[HSE06 hybrid DFT] Au3Pd22Cu2Y9 (P1, triclinic), distant dopant pair (remark: doubtful: it includes the strain energy of another functional's geometry): pair interaction energy (negative = attractive) = 0.102 eV
[MS1] Cd8LuS9 (Cm, monoclinic), middle pair (remark: doubtful: it includes the strain energy of another functional's geometry): pair interaction energy (negative = attractive) = 0.341 eV
[DFT (PBEsol)] Ga6Cu5ScSi (P1, triclinic), distant dopant pair (remark: doubtful: the reference from which the result counts may be unsound): pair interaction energy (negative = attractive) = -0.056 eV
[r2SCAN meta-GGA] Zn11CdS2Se10 (R3), far pair (remark: doubtful: the reference from which the result counts may be unsound): pair interaction energy (negative = attractive) = 0.050 eV
[r2SCAN meta-GGA] Ga2In5CdAs6Sb2 (Cm, monoclinic), middle pair (remark: doubtful): pair interaction energy (negative = attractive) = -0.021 eV
[HSE06 hybrid DFT] Pt7CuBa4 (C222_1, orthorhombic), middle pair (remark: doubtful: it includes the strain energy of another functional's geometry): pair interaction energy (negative = attractive) = 0.037 eV
[rVV10] Ti3Hf3TeS5Se6 (P31m, trigonal), middle pair (remark: doubtful: the reference from which the result counts may be unsound): pair interaction energy (negative = attractive) = -0.431 eV
[r2SCAN+D3(BJ)] Al6BeP2As5 (C2, monoclinic), middle pair (remark: doubtful: it includes the strain energy of another functional's geometry): pair interaction energy (negative = attractive) = -0.155 eV
[DFT (PBEsol)] Nb6CS7 (P1, triclinic), short dopant–dopant distance (remark: doubtful: the reference from which the result counts may be unsound): pair interaction energy (negative = attractive) = -1.647 eV
[HSE06 hybrid DFT] Ti2Hf2Pb4SeO11 (P1, triclinic), short dopant–dopant distance (remark: doubtful: two programs disagree under PBEsol): pair interaction energy (negative = attractive) = -0.953 eV
[HSE06+D3(BJ)] Nb6Pd3S16Br2 (P1, triclinic), distant dopant pair (remark: doubtful: it includes the strain energy of another functional's geometry): pair interaction energy (negative = attractive) = -0.180 eV
[r2SCAN+D3(BJ)] Au16Al7Ge (Fmmm), close pair (remark: doubtful: the cells may differ in a second way, such as a distortion that only some of them made, so their differences needn't come from the stated change): pair interaction energy (negative = attractive) = -0.148 eV
[PET-MAD-S 1.6 (machine-learned potential)] Ni16Cu2Al27 (R3m, rhombohedral), distant dopant pair: pair interaction energy (negative = attractive) = 0.023 eV
[MACE-MPA-0 (machine-learned potential)] In4S5Br, ultrathin sheet, distant dopant pair: pair interaction energy (negative = attractive) = 0.619 eV
[EAM (force field)] PtNi5Co2Fe8 (C2/m, monoclinic), distant dopant pair (remark: doubtful: it relaxed to a cell whose proportions differ from the given one's by over 8%): pair interaction energy (negative = attractive) = -0.010 eV
[OFR2] Al4HgAg7 (C2/m, monoclinic), distant dopant pair (remark: doubtful: it includes the strain energy of another functional's geometry): pair interaction energy (negative = attractive) = 0.057 eV
[WC] Fe2Cs2TeI7 (P1, triclinic), distant dopant pair (remark: not the ground state; doubtful: it includes the strain energy of another functional's geometry): pair interaction energy (negative = attractive) = 0.010 eV
[r2SCAN meta-GGA] Hg11LiSe6Te6 (P1, triclinic), middle pair (remark: doubtful: the reference from which the result counts may be unsound): pair interaction energy (negative = attractive) = 0.321 eV
[HSE06 hybrid DFT] Zr6S3Se8Cl, sheet, close pair (remark: doubtful: it includes the strain energy of another functional's geometry): pair interaction energy (negative = attractive) = 0.089 eV
[HSE06 hybrid DFT] Sn5GaAu4Pt2 (P1, triclinic), middle pair (remark: doubtful: it includes the strain energy of another functional's geometry): pair interaction energy (negative = attractive) = 0.048 eV
[r2SCAN meta-GGA] BiCd7Se8 (P-4m2, tetragonal), distant dopant pair (remark: doubtful: the cell, or its vacuum, may be too small for this result): pair interaction energy (negative = attractive) = 0.129 eV
[PET-MAD-S 1.6 (machine-learned potential)] Sc8TiC6 (P1), far pair: pair interaction energy (negative = attractive) = -0.035 eV
[HSE06 hybrid DFT] SnAg5P2Se8 (P1, triclinic), middle pair (remark: doubtful: it includes the strain energy of another functional's geometry): pair interaction energy (negative = attractive) = -0.436 eV
[r2SCANh] Zn15CdS10Te6 (P3m1), middle pair (remark: doubtful: it includes the strain energy of another functional's geometry): pair interaction energy (negative = attractive) = -0.040 eV